Calculated properties

- ZnPtO₂ in P4/nmm, isolated sheet, N = 2 layers: LAK computed minimum vertical band gap 1.301 eV